Ag₂InGaSe₄ (I4̄), Ag antisite on the In site (AgIn)
functional: r2SCAN+rVV10 with HSE06 band edges
remark: further charges may be stable
transition level above valence band (-1/-2): 0.98 eV
transition level below conduction band (-1/-2): 0.21 eV

HfI₄ (C2/c), Sc substitutional on Hf (ScHf)
functional: HSE06
remark: further charges may be stable
transition level above valence band (+1/0): 0.28 eV
transition level below conduction band (+1/0): 2.58 eV
transition level above valence band (0/-1): 0.78 eV
transition level below conduction band (0/-1): 2.08 eV

chalcopyrite AgAlS2 (I-42d), Al on S's site
functional: r2SCAN with HSE06 band edges
remark: further charges may be stable
transition level above valence band (0/-1): 2.29 eV
transition level below conduction band (0/-1): 0.86 eV

NaBa₃TaO₆ (R3̄c), Ta antisite on the Na site (TaNa)
functional: HSE06
transition level above valence band (+4/+3): 3.25 eV
transition level below conduction band (+4/+3): 1.67 eV
transition level above valence band (+3/+2): 3.59 eV
transition level below conduction band (+3/+2): 1.33 eV
transition level above valence band (+2/+1): 3.83 eV
transition level below conduction band (+2/+1): 1.10 eV

GaN, F at an interstitial site complexed with F at an interstitial site (Fᵢ–Fᵢ)
functional: r2SCAN
remark: the host may rearrange around F_i–F_i(+1)
transition level above valence band (+1/-1): 1.06 eV

Ca₅Sn₂As₆ (Pbam), Ca vacancy (VCa), site 4g at 0.13 0.57 0
functional: HSE06
remark: further charges may be stable
transition level above valence band (+2/-1): 0.02 eV
transition level below conduction band (+2/-1): 0.78 eV
transition level above valence band (-1/-2): 0.05 eV
transition level below conduction band (-1/-2): 0.75 eV

CaWO₄ (I4₁/a), Gd substitutional on Ca (GdCa)
functional: r2SCAN with HSE06 band edges
remark: further charges may be stable; 4f levels left out
transition level above valence band (+1/0): 4.44 eV
transition level below conduction band (+1/0): 1.24 eV

Ba₂LaTaO₆ (C2/m), O vacancy (VO), site 8j at 0.04 0.27 0.31
functional: DD-RSH-CAM
remark: further charges may be stable
transition level above valence band (+2/+1): 4.48 eV
transition level below conduction band (+2/+1): 1.83 eV
transition level above valence band (+1/0): 5.20 eV
transition level below conduction band (+1/0): 1.11 eV